α-cristobalite SiO2(101) with 4.9 single silanols per nm², C atom (in C6H17N3Sn; bonded to 3 H and N; one of 5 alike) of the adsorbed product of the step O-Sn(NMe2)3* + H → O-Sn(NMe2)2(NMeCH2)* + H2 (earlier: Sn(NMe2)4 binds at O-H and loses NMe2 as HNMe2), coverage 0.61 per nm² | r²SCAN on r²SCAN+rVV10 geometries (remark: the product may have lower forms) | Bader charge on C in the ground state: 0.33 e | Q_Bader of C (final state, incl. core-hole charge): -0.79 e | number of electrons gained by the adsorbate on core-hole formation from Bader analysis, which overestimates the charge transfer: 0.08 | range of initial-state C 1s core-level shifts among like atoms (max − min): 0.38 eV
uncovered (110) face of molybdenum, C atom (bonded to H, N and C, and to Mo of the surface; one of 2 alike) of intact adsorbed 1,3-dimethylimidazol-2-ylidene, coverage = 0.89/nm2 | r²SCAN on r²SCAN+rVV10 geometries | Bader charge on C in the ground state: 0.06 e | Q_Bader of C (final state, incl. core-hole charge): -0.88 e | number of electrons gained by the adsorbate on core-hole formation from Bader analysis, which overestimates the charge transfer: 0.83
AlP (aluminum phosphide) [F-43m], C_Al at the (111) intrinsic stacking fault, defect charge of +1 | r²SCAN (VASP) | net atomic charge of C from Bader analysis, site nearest the fault plane: -1.0 e | minimum C–P separation for the site nearest the fault plane: 1.987 Å | off-site shift Δr(C) at the site closest to the fault: 0.02 Å | Bader charge on C in the bulk-like region far from the fault: -1.0 e | d_min(C–P) far from the fault: 1.989 Å | off-site shift Δr(C) at a site remote from the fault: 0.00 Å
clean (100)-oriented TiN surface, C atom (bonded to 3 H and Si; one of 3 alike) of intact adsorbed SiHMe3, coverage = 0.86/nm2 | r²SCAN on r²SCAN+rVV10 geometries | Bader charge on C in the ground state: -0.80 e | range of initial-state C 1s core-level shifts among like atoms (max − min): 0.09 eV
gaseous tris(dimethylamino)phosphine (P(NMe2)3), C atom (bonded to 3 H and N; one of 6 alike), in the isolated-molecule limit | r²SCAN on r²SCAN+rVV10 geometries | Bader charge on C in the ground state: 0.33 e | Q_Bader of C (final state, incl. core-hole charge): -0.75 e | range of initial-state C 1s core-level shifts among like atoms (max − min): 0.13 eV
hydroxylated monoclinic ZrO2(-111) surface (4.5 bridging OH/nm²), C atom (in C3H5O2; bonded to 2 H and 2 C) of reacted EtCOOH (split into C3H5O2 (on Zr) and H (on O)), coverage = 0.75/nm2 | r²SCAN on r²SCAN+rVV10 geometries (remark: other products may be lower) | Bader charge on C in the ground state: 0.02 e | Q_Bader of C (final state, incl. core-hole charge): -1.07 e | number of electrons gained by the adsorbate on core-hole formation from Bader analysis, which overestimates the charge transfer: 0.13
InGaZnO4 (amorphous, bare surface), C atom (in C2H5S; bonded to 2 H, C and S) of reacted EtSH (split into C2H5S (on Zn) and H (on O)), coverage = 0.86/nm2 | r²SCAN on r²SCAN+rVV10 geometries (remark: one small patch, and a learned potential made the glass; other products may be lower) | Bader charge on C in the ground state: -0.04 e | Q_Bader of C (final state, incl. core-hole charge): -1.05 e | number of electrons gained by the adsorbate on core-hole formation from Bader analysis, which overestimates the charge transfer: 0.23
gaseous hexafluoroacetylacetone (enol) (Hhfac), C atom (bonded to H and 2 C), in the isolated-molecule limit | r²SCAN on r²SCAN+rVV10 geometries | Bader charge on C in the ground state: 0.09 e | Q_Bader of C (final state, incl. core-hole charge): -1.26 e
Ru (ruthenium) [P6_3/mmc], C interstitial, lowest-energy site, C coordinated by 6 Ru | r2SCAN | net Bader charge of carbon: -0.84 e | Bader atomic volume of carbon: 6.7 Å3
TiSi2 (titanium disilicide) [Fddd], C interstitial, lowest-energy site, C coordinated by 4 Si | r2SCAN | net Bader charge of carbon: -2.60 e | Bader atomic volume of carbon: 13.5 Å3
hydroxylated monoclinic HfO2(001) surface (7.6 bridging OH/nm²), C atom (in C2H3O2; bonded to 2 O and C) of reacted acetic acid (split into C2H3O2 (on Hf) and H (on O)), coverage = 0.95/nm2 | r²SCAN on r²SCAN+rVV10 geometries (remark: other products may be lower) | Bader charge on C in the ground state: 1.64 e
uncovered (111) face of iridium, C atom (bonded to 3 C, and to Ir of the surface) of intact adsorbed (1,3-cyclohexadiene)(methylcyclopentadienyl)iridium, coverage = 0.98/nm2 | r²SCAN on r²SCAN+rVV10 geometries (remark: partly dissociated, with a bond stretched by over 18%) | Bader charge on C in the ground state: -0.05 e | Q_Bader of C (final state, incl. core-hole charge): -1.13 e | number of electrons gained by the adsorbate on core-hole formation from Bader analysis, which overestimates the charge transfer: 0.95
clean β-Ga2O3(010) slab, C atom (in C5H7O2; bonded to O and 2 C; one of 2 alike) of reacted acetylacetone (enol) (split into C5H7O2 (on Ga) and H (on O)), coverage = 0.73/nm2 | r²SCAN on r²SCAN+rVV10 geometries (remark: the surface is metastable, as it has a lower form; other products may be lower) | Bader charge on C in the ground state: 0.72 e
uncovered (111) face of rhodium, C atom (bonded to 3 H and C) of intact adsorbed EtOH, coverage = 1.01/nm2 | r²SCAN on r²SCAN+rVV10 geometries | Bader charge on C in the ground state: -0.04 e | Q_Bader of C (final state, incl. core-hole charge): -1.13 e | number of electrons gained by the adsorbate on core-hole formation from Bader analysis, which overestimates the charge transfer: 0.32
W (tungsten) [Im-3m], C interstitial, lowest-energy site, C coordinated by 6 W | r2SCAN | net Bader charge of carbon: -1.65 e | Bader atomic volume of carbon: 8.7 Å3
Si(100)-(2×1), with one F on each dimer atom, C atom (in C2H5; bonded to 3 H and C) of reacted GaEt3 (split into C4H10FGa (with F from the slab, with no bond to the surface) and C2H5 (on Si)), coverage 0.85 per nm² | r²SCAN on r²SCAN+rVV10 geometries (remark: other products may be lower) | Bader charge on C in the ground state: 0.06 e | Q_Bader of C (final state, incl. core-hole charge): -1.11 e | number of electrons gained by the adsorbate on core-hole formation from Bader analysis, which overestimates the charge transfer: 0.20
hydroxylated α-Al2O3(0001), with 15.3 bridging OH per nm², C atom (in C10H14IrO4; bonded to O and 2 C; C-O 1.28 Å, C-C 1.40 to 1.50 Å; one of 2 alike) of the adsorbed product of the step O-H* + Ir(acac)3 → O-Ir(acac)2* + Hacac, coverage 0.73 per nm² | r²SCAN on r²SCAN+rVV10 geometries (remark: the product may have lower forms) | Bader charge on C in the ground state: 0.70 e | range of initial-state C 1s core-level shifts among like atoms (max − min): 0.08 eV
uncovered (0001) face of cobalt, C atom (bonded to H and 2 C) of intact adsorbed aniline, coverage = 1.19/nm2 | r²SCAN on r²SCAN+rVV10 geometries | Bader charge on C in the ground state: -0.16 e | Q_Bader of C (final state, incl. core-hole charge): -1.23 e | number of electrons gained by the adsorbate on core-hole formation from Bader analysis, which overestimates the charge transfer: 0.85
gaseous benzenethiol (PhSH), C atom (bonded to 2 C and S), in the isolated-molecule limit | r²SCAN on r²SCAN+rVV10 geometries | Bader charge on C in the ground state: -0.23 e | Q_Bader of C (final state, incl. core-hole charge): -1.25 e
clean Si-Co-Si trilayer-terminated CoSi2(111), C atom (bonded to 3 F and C; 2.9 Å above the adsorbate-free surface's top heavy atom) of intact adsorbed hexafluoroacetylacetone (enol), coverage = 0.91/nm2 | r²SCAN on r²SCAN+rVV10 geometries | Bader charge on C in the ground state: 1.84 e | Q_Bader of C (final state, incl. core-hole charge): 0.85 e | number of electrons gained by the adsorbate on core-hole formation from Bader analysis, which overestimates the charge transfer: 0.56
bare Cu(111), C atom (in C6H15InN; bonded to 2 H, N and C) of reacted (3-dimethylaminopropyl)dimethylindium (split into C6H15InN (on Cu) and CH3 (on Cu)), coverage 1.14 per nm² | r²SCAN on r²SCAN+rVV10 geometries (remark: other products may be lower) | Bader charge on C in the ground state: 0.30 e | Q_Bader of C (final state, incl. core-hole charge): -0.78 e | number of electrons gained by the adsorbate on core-hole formation from Bader analysis, which overestimates the charge transfer: 0.55
gaseous bis(ethylcyclopentadienyl)magnesium (Mg(EtCp)2), C atom (bonded to 3 C and Mg; one of 2 alike), in the isolated-molecule limit | r²SCAN on r²SCAN+rVV10 geometries | Bader charge on C in the ground state: -0.20 e | Q_Bader of C (final state, incl. core-hole charge): -1.27 e
Si0.5Ge0.5(100)(2×1) surface with one hydrogen atom bonded to each end of every dimer, C atom (in C5H9N2, which has no bond to the surface; bonded to H and 2 N) of reacted 1,3-dimethylimidazol-2-ylidene (turned into C5H9N2 (with H from the slab, with no bond to the surface)), coverage = 0.82/nm2 | r²SCAN on r²SCAN+rVV10 geometries (remark: one random arrangement of the alloy; other products may be lower) | Bader charge on C in the ground state: 0.87 e
gaseous 1-methylcyclopentadiene (MeCpH), C atom (bonded to H and 2 C; C-C 1.35 to 1.50 Å), isolated molecule | r²SCAN on r²SCAN+rVV10 geometries | Bader charge on C in the ground state: -0.06 e | Q_Bader of C (final state, incl. core-hole charge): -1.18 e